Calculated properties

According to r2SCAN+rVV10, Cu16Mg8Sn7MoTe32 (space group I-42m) has a mean atomic volume of 29 Å^3/atom.
At the DD-r2SCANH with spin-orbit coupling level, Al2SbAs (space group I-42d) shows a minimum direct energy gap less the fundamental gap with the dielectric-dependent hybrid DD-r²SCANH of 0.00 eV.